Crystal  Space group  Method  Remark  Formation enthalpy [eV atom⁻¹]
monoclinic NiAg₂Cu₂Ir₂  Cm  DFT (r2SCAN)  -  0.36
CaSn2Se3  C2/m  PBEsol+SOC  doubtful: it includes the strain energy of another functional's geometry  -0.94
MoCoNiSi3  Pm  DFT (r2SCAN)  -  -0.26
tetragonal Rh₄Pt₅  I4/mmm  r2SCAN-L  doubtful: it includes the strain energy of another functional's geometry  0.00
TaNb3N5  Cm  DFT (r2SCAN)  -  -1.29
Zr3TiB2  Cm  DFT (r2SCAN)  -  -0.47
Hf5ZrP2As2  Amm2  PET-OMat-S (machine-learned potential)  doubtful: it relaxed to a cell whose proportions differ from the given one's by over 8%  -0.84
MoZr2N3  P21/m  rev-vdW-DF2  doubtful: it includes the strain energy of another functional's geometry  -1.43
CsRb2Ag3AsP  R3m  DFT-PBEsol  -  -0.33
LaFeSn3  I4mm  vdW-DF2  doubtful: it includes the strain energy of another functional's geometry  -0.09
monoclinic PtNi₃Si₄  P2₁/m  DFT (r2SCAN)  -  -0.52
OsAl2  I4/mmm  DFT-PBEsol  -  -0.53
monoclinic Zr₂Mo₂SiGe  P2₁/m  DFT-PBEsol  -  -0.72
Co8In  I4/mmm  hybrid DFT (HSE06)  doubtful: it includes the strain energy of another functional's geometry  0.00
monoclinic HfNbSn₂S₈  Pm  MS-PBEl  doubtful: it includes the strain energy of another functional's geometry  -0.74
tetragonal Cd₂HgZnS₄  I-42m  DFT-PBEsol  -  -0.55
tetragonal Rh₂NiAl₃  P4/mmm  DFT-PBEsol  -  -0.94
In4Ga4P7As  Cm  PET-OMAD-S (machine-learned potential)  -  -0.27
orthorhombic MnRh₆Al₅  Cmmm  hybrid DFT (HSE06)  doubtful: it includes the strain energy of another functional's geometry  -1.27
Ag7In3  C2/m  DFT-PBEsol  -  -0.05
tetragonal TaNbWMo  P4mm  MACE-MPA-0 (machine-learned potential)  -  -0.12
orthorhombic Pd₆Ag₅Bi  Cmmm  optB88-vdW  doubtful: it includes the strain energy of another functional's geometry  -0.05
hexagonal MnFe₃  P6₃/mmc  SevenNet-0 (machine-learned potential)  -  0.02
monoclinic La₄Ni₃PtSn₂  Cm  DFT (r2SCAN)  -  -0.71